Computed values

compound, case, method, remark, mean phonon-defect scattering rate (2 THz) [ns⁻¹], mean phonon-defect scattering rate (3 THz) [ns⁻¹], mean phonon-defect scattering rate (4 THz) [ns⁻¹], mean phonon-defect scattering rate (6 THz) [ns⁻¹], mean phonon-defect scattering rate (8 THz) [ns⁻¹], mean phonon-defect scattering rate (12 THz) [ns⁻¹]
4H-silicon carbide, "Li-on-Si substitution, 4H polytype, quasi-cubic (k) Si site, charge -3, no free-carrier scattering, 1e20 defects/cm³", HSE06 (partly with r2SCAN force constants) + T-matrix and Boltzmann transport, the same calculation in r2SCAN missed its lab check on dopants that give free carriers; the defect's scattering is probably a little low, 0.18, 0.89, 2.7, 14, 62, 69